Simulation summary

Within r2SCAN, Mg3Zn2STe4 (Cm) is found to have a lowest ω_opt(Γ) (< 0 if imaginary) of 46.16 cm-1.
Within PET-OMat-S (machine-learned potential), SrCa4CdSe6 (No. 12) (-3.6% biaxial strain in the (010) plane, other dimensions held) is found to have a strain energy of 27.28 meV/atom and a mean in-plane normal stress in the tension-positive convention of -4.896 GPa.
Within PET-MAD-S 1.6 (machine-learned potential), Ti3VAl2N2 (No. 156) is found to have a Hill shear modulus of 115.7 GPa, a Hill Young's modulus EH of 272.0 GPa, a C11 of 262.9 GPa, a C12 of 39.17 GPa, a C13 of 91.25 GPa and a C33 of 307.1 GPa.
LiBrF4 (No. 82) was studied in r2SCAN, where its static dielectric constant κ equals 4.9.
Au6LiAgZn4 (No. 139) was studied in HISS, where its electronic density of states near the Fermi level (within about 0.4 eV) equals 0.212 states/eV per atom.
GaAlNP (No. 160) (-1% biaxial strain in the (0001) plane) was studied in r2SCAN (remark: without LO-TO splitting), where its top zone-centre optical mode equals 685 cm-1.
InAlN2 (No. 31) was studied in PET-OMAD-S (machine-learned potential), where its average lattice thermal conductivity at 300 K equals 58.50 W/(m·K) and its isotopically pure lattice thermal conductivity κ_pure at 300 K, averaged over x, y and z equals 58.85 W/(m·K).
Within PET-OMat-S (machine-learned potential), YScPt (No. 129) (remark: without LO-TO splitting) is found to have a top zone-centre optical mode of 262 cm-1.
Cd4Zn2Se5Te (No. 156) (at 1 GPa) was studied in Stillinger-Weber (force field), where its volume equals 26.4 Å³ per atom.
Mg2STe (P3m1) (+0.75% biaxial strain in the (0001) plane) was studied in r2SCAN, where its volume equals 28.0 Å³ per atom.
Within PET-OMat-S (machine-learned potential), NaGaAs (C2/m) (-2% biaxial strain in the (001) plane) (remark: without LO-TO splitting) is found to have a top zone-centre optical mode of 249 cm-1.
AuGeSb (No. 198) (on the lattice of AuSnSb) was studied in HSE06, where its electronic density of states near the Fermi level (within about 0.4 eV) equals 0.380 states/eV per atom.
Within MACE-MPA-0 (machine-learned potential), TaAgNiCu (No. 119) is found to have a formation energy from the elements of 0.20 eV atom⁻¹.
Within r2SCAN+D3(BJ), BiRhCl6 (C2) (remark: without LO-TO splitting) is found to have a top zone-centre optical mode of 311 cm-1.
Rb2K2BeP2 (No. 160) was studied in HSE06 (remark: doubtful: it includes the strain energy of another functional's geometry), where its mixing energy relative to Rb4BeP2 and K4BeP2 in the R-3m structure equals 6.058 meV/atom.
Within HSE06, Ba3Sr3As2PBr3 (No. 8) (+3.6% biaxial strain in the (010) plane, other dimensions held) is found to have a calculated energy band gap of 2.13 eV.
Within PBEsol, HfWCu (No. 129) is found to have a C33 of 288.2 GPa, a C44 of 83.20 GPa, a polycrystalline Poisson's ratio ν (Hill average) of 0.306, an aggregate compressional wave velocity VP of 4.513 km s⁻¹, a transverse elastic wave velocity in the polycrystal of 2.385 km s⁻¹ and a Debye temperature ΘD from the average sound velocity of 315.8 K.
SiCl3 (R-3) was studied in RPA@r2SCAN, where its formation energy from the elements equals -1.31 eV atom⁻¹.
Within rVV10, Se (C2/m) (at 4 GPa) is found to have a lowest ω_opt(Γ) (< 0 if imaginary) of 28.71 cm-1.
Sb4Se4TeS (No. 10) (-0.5% biaxial strain in the (001) plane) was studied in MACE-MPA-0+D3(BJ) (machine-learned potential), where its strain energy equals 0.235 meV/atom and its mean in-plane normal stress in the tension-positive convention equals -0.291 GPa.
Within HSE06, Co4Ga3Ge (No. 123) (-0.5% uniaxial strain along [110]) is found to have a calculated energy band gap of 0.00 eV.
ScRhGa5 (No. 123) was studied in PBEsol, where its C33 equals 177.9 GPa, its C44 equals 49.03 GPa, its polycrystalline Poisson's ratio ν (Hill average) equals 0.306, its aggregate compressional wave velocity VP equals 4.818 km s⁻¹, its transverse elastic wave velocity in the polycrystal equals 2.546 km s⁻¹ and its Debye temperature ΘD from the average sound velocity equals 332.6 K.
K6Cd3O (No. 12) was studied in PBEsol, where its formation energy from the elements equals -0.29 eV atom⁻¹.
Mg4HgSe2Te3 (No. 44) (on the lattice of Mg4MnSe2Te3) was studied in PBEsol, where its lowest ω_opt(Γ) (< 0 if imaginary) equals 18.69 cm-1.
HfTiN2S (No. 107) was studied in LDA, where its formation energy from the elements equals -1.65 eV atom⁻¹.
platinum(II) sulfate (No. 82) was studied in PBEsol, where its lowest ω_opt(Γ) (< 0 if imaginary) equals 172.4 cm-1, its average high-frequency dielectric constant equals 4.825, its average lattice thermal conductivity at 300 K equals 18.25 W/(m·K), its κL (⊥ c, 300 K) equals 24.84 W/(m·K), its isotopically pure lattice thermal conductivity κ_pure at 300 K, averaged over x, y and z equals 18.32 W/(m·K) and its long-wavelength refractive index n∞ averaged over polarisation directions equals 2.196.
Within BLYP, PbSn4Se5 (No. 166) is found to have a volume of 30.5 Å³ per atom.
Within HSE06, Pb4GeSn3 (No. 3) is found to have a B0 of 37 GPa.
CsRbAg2BrCl3 (No. 8) was studied in PBEsol, where its hole effective mass mh* harmonically averaged over directions equals 1.620 m₀, its Hill shear modulus equals 5.96 GPa, its Hill Young's modulus EH equals 16.13 GPa, its polycrystalline Poisson's ratio ν (Hill average) equals 0.353 and its aggregate compressional wave velocity VP equals 2.512 km s⁻¹.
Within r2SCAN, SrCuGa2Sn (No. 44) (on the lattice of SrAuGa2Sn) is found to have an electronic density of states near the Fermi level (within about 0.2 eV) of 0.344 states/eV per atom, an intraband plasma frequency ωp (isotropic average) of 5.245 eV and a ⟨ρλ⟩ (orientational average) of 15.35 10⁻¹⁶ Ω m².
Within PBEsol, SrMgS2O8 (No. 164) (remark: without LO-TO splitting) is found to have a top zone-centre optical mode of 1184 cm-1.
BaRhO6I (No. 149) was studied in LDA (remark: doubtful: it includes the strain energy of another functional's geometry), where its formation energy from the elements equals -1.60 eV atom⁻¹.